[r2SCAN] Ag4 Mg1 O8 Pd3 (C2/m, no. 12): ⟨q_Bader⟩(Ag) = 0.52 e, ⟨q_Bader⟩(Mg) = 1.76 e, ⟨q_Bader⟩(Pd) = 1.35 e, ⟨q_Bader⟩(O) = -0.98 e
[r2SCAN] Au3 Ga2 Sr2 (Cmcm, no. 63): intraband plasma frequency = 3.60 eV, √⟨v_F²⟩ = 5.57 ×10⁵ m/s, bulk resistivity × electron mean free path = 23.7 ×10⁻¹⁶ Ω m², lowest plasma frequency ωp = 3.21 eV, maximum Drude plasma frequency = 4.09 eV, ρλ product along the best axis = 18.6 ×10⁻¹⁶ Ω m²
[r2SCAN] RhPd3Cu2 (P4/mmm): magnetic moment on the rhodium atom = 1.14 Bohr magnetons
[r2SCAN] Mn1 Nb1 V1 (Imma, no. 74): mean atomic volume = 14.5 Å^3/atom
[r2SCAN] Ag1 O6 Sc1 Se2 (Pnma, no. 62): hydrostatic pressure coefficient of the energy gap = 4.0 meV/GPa, calculated V(dE_g/dV) = -0.20 eV, calculated aV (lowest direct gap) = -0.04 eV, K = 49.8 GPa
[r2SCAN+rVV10] Al1 Ga2 Te3 (C2/m, no. 12): effective electron mass in the b direction = 0.21 m₀, electron effective mass along a direction 26° from [101] = 0.40 m₀, electron effective mass along a direction 3° from [101̄] = 0.52 m₀
[r2SCAN+rVV10] C₉H₉F₃N₄O₄ (P1̄, no. 2): VB1–VB2 splitting = 0.06 eV
[r2SCAN+U shifted to the HSE06 gap] AgMnRhCl6 (P-31c): n∞ = 2.13, ε_inf = 4.55, 589 nm refractive index = 2.28, zero-frequency electronic birefringence Δn(0) = 0.010, birefringence at 589 nm = 0.001, Abbe value = 7.2
[r2SCAN] Fe1 Ir3 La2 P4 (P4̄m2, no. 115): average iron spin moment with its induced spin polarisation included = 2.67 Bohr magnetons
[r2SCAN] Mg1 Pt5 (Cmmm, no. 65): EFG tensor eigenvalue Vzz for Mg = 0.39 ×10²¹ V/m², EFG asymmetry parameter η at the Mg site = 0.01, modulus of the magnesium nuclear quadrupole coupling e²Qq/h = 1.86 MHz, highest NQR transition frequency for Mg = 0.558 MHz
[r2SCAN+rVV10] I4 K1 P1 (C2, no. 5): heat of formation = -0.54 eV per atom
[HSE06] O10 Sr4 Tc3 (I4/mmm, no. 139): calculated lowest direct bandgap = 3.04 eV
[r2SCAN+rVV10] La3 Rh1 Se2 (I4/mmm, no. 139): hyperbolic bandwidth = 0.07 eV, ⟨ε2^inter⟩ (800–2500 nm) = 8.6
[r2SCAN] Ca3 La3 Ni4 (Amm2, no. 38) (remark: metallic, and in good metals electrons carry most of the heat): bulk-to-shear modulus ratio = 3.52, compressional wave velocity = 3.28 km/s, transverse wave speed cT = 1.49 km/s, mean sound speed = 1.68 km/s, θ_Debye = 171 K, minimal lattice thermal conductivity (k_min) = 0.41 W/m-K
[r2SCAN] Ge1 Ir5 Ti2 (Pbam, no. 55): L* = 81, CIELAB a* = 0.00, b* coordinate in CIELAB colour space = -3, CIE 1976 a,b chroma = 3
[r2SCAN] B4 Lu1 Rh4 (I4₁/acd, no. 142): ⟨ε2^inter⟩ (800–2500 nm) = 37